We ran r2SCAN+rVV10 on a 3-atom Sn cluster on single-layer hexagonal BN (lowest-energy non-flat-lying structure) and found that its shortest intracluster Sn–Sn distance is 2.83 Å, its minimum distance to surface B atoms is 3.58 Å, its Q_Bader of the cluster is 0.05 e, its total Hirshfeld spin moment of the cluster is 1.9 μ_B and its E_adh (vs. isolated cluster at its as-adsorbed geometry, positive if bound) is 0.37 eV. We ran r2SCAN on intergranular diffusion of titanium along the Σ5(210)[001] symmetrical tilt boundary of bcc tungsten (remark: this method missed its lab check) and found that its energy of the segregated solute minus that at its most stable site in bulk W is -0.09 eV. We ran r2SCAN on PBEsol geometries on random substitution of aluminum by silicon in rhodium aluminide (RhAl) (space group Pm-3m) (concentration 24% on the aluminum sublattice, 11.8 per 100 sites overall) (remark: a cell changed shape, which a film might not allow) and found that its N(E_F) is 0.42 states/(eV atom). When a substitutional cadmium impurity at the aluminum site in OsAl (space group Pm-3m) (Δμ_i ≤ 0 and vacancy E_f ≥ 0 as the only bounds on the rich limits, no limits from other compounds) is calculated with r2SCAN (remark: not checked against measurements), the Cd impurity formation energy in the Os-rich limit, referenced to bulk Cd is 2.66 eV and the Cd impurity formation energy in the Al-rich limit, referenced to bulk Cd is 3.54 eV.